DFT results

With DFT-PBEsol, we obtain for the (11-20) surface of CsZnAs (space group P-6m2) (8.4 Å film) a theoretical energy gap of 1.24 eV.